orthorhombic Mg3 Zn2(100) surface (Immm), thickness t = 4.4 Å
functional: HSE03
WF: 3.64 eV

rhombohedral Co4 Ni3 Pt1(112̄0) surface (R3m), thickness t = 3.8 Å
functional: r2SCAN meta-GGA
WF: 4.56 eV

hexagonal Ni2 Sn1 Zr1(101̄0) surface (P6₃/mmc), thickness t = 11.0 Å
functional: GAM
WF: 3.60 eV

tetragonal F1 O1 Pu1(100) surface (P4/nmm), thickness t = 5.9 Å
functional: DFT (PBEsol)
remark: doubtful
WF: 2.37 eV